Computed values

Formula, Symmetry, Case, Functional, Result
α-Al2O3, R-3c, "C on Al's site, charge 0, spin 1/2, about C3 symmetry, nucleus: Al with 6 O at 1.86 to 1.96 Å, 5.72 Å from the atom with the most spin, mean of 3 alike", HSE06, quadrupole coupling eQVzz/h of ²⁷Al 1.85 MHz; field-gradient asymmetry η 0.70; net spin on the atom (in its Voronoi cell) 0.001 electrons
wurtzite AlN, P63mc, "As on N's site, charge +3, spin 1/2, about C1 symmetry, nucleus: Al with 3 N at 1.82 to 1.85 Å and 1 As at 2.51 Å, 2.51 Å from the atom with the most spin", PBEsol on HSE06 geometries, quadrupole coupling eQVzz/h of ²⁷Al 20.0 MHz; net spin on the atom (in its Voronoi cell) 0.050 electrons